Computed values

crystal, space group, system, functional, remark, enthalpy of formation [eV per atom]
TaTe2, "P63/mmc, no. 194", "sheet, 1L", optB88-vdW, doubtful: it includes the strain energy of another functional's geometry, -0.24